Computed values

Compound  Symmetry  Case  Theory  Electron work function [eV]
V₅Ge  Cmmm, No. 65  (100) face, 8.2 Å film  PBEsol  4.88